Simulation summary

When Ca_{Ga}–Zn_{Ga} in wurtzite GaN (charge -1, spin 1/2, about Cs symmetry, nucleus: Ga with 4 N at 1.94 to 1.95 Å, 3.35 Å from the atom with the most spin) is calculated with HSE06, the ⁶⁹Ga quadrupole coupling constant is 3.98 MHz, the quadrupole asymmetry parameter is 0.08, the local spin population from Voronoi analysis is -0.002 electrons and the atomic p spin population ρ_p (PAW sphere) is -0.001 electrons.